Simulation summary

glassy GaTeSe (atomic ratio Ga:Te:Se = 25:67:8)
functional: r2SCAN with HSE06's shift
remark: a learned potential made the glass
n(1550 nm): 3.984

glassy GeTeSe (atomic ratio Ge:Te:Se = 30:19:51)
functional: r2SCAN with HSE06's shift
remark: a learned potential made the glass
n(1550 nm): 2.782